DFT results

With ωB97M-V/SMD//B3LYP-D4 with no outer waters, we obtain for the water-solvated [BaF(OH)(H2O)7] complex (distorted tricapped trigonal prismatic, singlet) a Wiberg bond order from Ba to F of 0.03, a Wiberg bond order from Ba to hydroxide of 0.06 and a highest Wiberg bond order from Ba to water of 0.04.